DFT results

r2SCAN run on CaPdGe3 in Pm-3n, (110) surface finished: work function = 3.74 eV
r2SCAN+rVV10 run on As1 C1 Th2 (10-13) in No. 194 finished: work function = 3.23 eV
r2SCAN+rVV10 run on Bi1 Ge3 Th4 (010) in No. 63 finished: work function = 4.05 eV
r2SCAN+rVV10 run on titanium(IV) nitride (110) in No. 221 finished: work function = 4.26 eV
PBEsol run on Bi2 Pt3 Sb1 (190) in No. 63 finished: work function = 4.45 eV
r2SCAN run on Co2 Ge3 Ni1 (131) in No. 65 finished: work function = 4.79 eV
r2SCAN run on Hf3 Nb2 Si3 (10-11) in No. 193 finished: work function = 3.67 eV
r2SCAN run on C1 Hf2 N1 (10-14) in No. 166 finished: work function = 2.67 eV
r2SCAN run on Bi4 Ni1 Rh1 (10-1) in No. 10, no spin finished: work function = 4.07 eV
PBEsol run on TbIrSi in Pnma, (101) surface finished: work function = 2.91 eV
r2SCAN run on Zr3C2As2 in P-3m1, (0001) surface finished: work function = 5.13 eV
r2SCAN run on Ir1 Zr1 (110) in No. 11 finished: work function = 4.20 eV
r2SCAN run on WNiPt in Pnma, (001) surface, no spin finished: work function = 5.31 eV
r2SCAN run on Li1 Se8 Sn4 (100) in No. 216 finished: work function = 4.89 eV
PBEsol run on MoC in Immm, (110) surface finished: work function = 4.27 eV [lab value: MoC (phase not stated): work function 3.8 eV]
r2SCAN run on Cu5 Mo4 O12 (11-1) in No. 12 finished: work function = 4.72 eV